{"formula": "Cu₂ThUN₂Se₂", "sg": "Pmma", "xc": "DFT-HSE06", "calculated band gap [eV]": 1.7}
{"formula": "CuAs₂O₄", "sg": "P4₂/mbc", "xc": "DFT-HSE06", "calculated band gap [eV]": 3.5}